| Formula | Functional | Clearing potential [eV] | Distance to a phase boundary [eV] | Segregation energy [eV] |
|---|---|---|---|---|
| Sn in +4% strained Si(001) in the presence of Br (Δμ = −0.29 eV) | r2SCAN | -1.12 | 0.78 | -0.175 |